Simulation summary

## an SnS-type monolayer of GeS, at +1% biaxial strain, in a form with the polar displacement turned along the zigzag axis, on the polar form's lattice
r2SCAN results
remark: not checked against measurements
energy relative to the polar form: 1000.30 meV per 4-atom cell

## monolayer GeSe in the SnS structure, at -1% biaxial strain, in a form with the polar displacement turned along the zigzag axis, on the polar form's lattice
LDA results
remark: not checked against measurements
energy relative to the polar form: 14.21 meV per 4-atom cell

## monolayer SnSe in the SnS structure, at -2% strain along the armchair axis with the other axis held, in a form with no polar shift, on the polar form's lattice
r2SCAN results
remark: not checked against measurements
energy relative to the polar form: 98.06 meV per 4-atom cell

## an SnS-type monolayer of SnS, at +4% strain along the armchair axis with the other axis held, in a form with the polar displacement turned along the zigzag axis, on the polar form's lattice
r²SCAN+rVV10 results
remark: not checked against measurements
energy relative to the polar form: 224.57 meV per 4-atom cell